According to r2SCAN+rVV10, the etch step (*Si)2(*SiH)Si(NH2) + HF(g) → (*Si)(*SiH)SiF(NH2) + *SiH (HF breaking the Si-Si back bond) on (100) face of silicon in the 2×1 reconstruction, with each dimer passivated by one NH2 and one H and NH2 confined to one side of the row (simulation cell of 1.18 nm²) has a Si-F distance at the transition state (a bond that the reaction forms) of 2.14 Å, a Si-H distance at the transition state (a bond that the reaction forms) of 1.69 Å, a F-H distance at the transition state (a bond that the reaction breaks) of 1.35 Å, a Si-Si distance at the transition state (a bond that the reaction breaks) of 2.70 Å and a lower bound on the transition state's imaginary frequency of 813 cm-1.

At the r2SCAN+rVV10 level, the etch step (*O)3Si(OH) + SF4(g) → (*O)3SiF + SF3(OH)(g) (SF4 replacing OH) on amorphous SiO2 with 4.1 OH per nm² (at a site where one Si atom starts bonded to O at 1.59, O at 1.61, O at 1.64, O at 1.65 Å, 1.45 nm² cell) (remark: one patch of a glass that a learned potential made; one site of one small amorphous model; the surface is metastable, as it has a lower form) shows a Si-F distance at the transition state (a bond that the reaction forms) of 2.15 Å, a O-S distance at the transition state (a bond that the reaction forms) of 2.14 Å, a F-S distance at the transition state (a bond that the reaction breaks) of 2.46 Å, a Si-O distance at the transition state (a bond that the reaction breaks) of 1.71 Å and a lower bound on the transition state's imaginary frequency of 173 cm-1.

At the r2SCAN+rVV10 level, the etch step (*N)2(*NH)SiCl + HF(g) + NH3(g) → (*N)2(*NH)SiF + HCl(g) + NH3(g) (HF replacing Cl, with NH3 as the proton's relay) on β-Si3N4(0001) at surface densities of 6.0 Cl nm⁻² and 6.0 NH nm⁻² (simulation cell of 1.50 nm²) (remark: the saddle covers only a later part of the step) shows a Si-F distance at the transition state (a bond that the reaction forms) of 1.74 Å, a N-H distance at the transition state (a bond that the reaction forms) of 1.06 Å, a Cl-H distance at the transition state (a bond that the reaction forms) of 2.94 Å, a F-H distance at the transition state (a bond that the reaction breaks) of 1.50 Å, a N-H distance at the transition state (a bond that the reaction breaks) of 1.02 Å and a Si-Cl distance at the transition state (a bond that the reaction breaks) of 2.51 Å.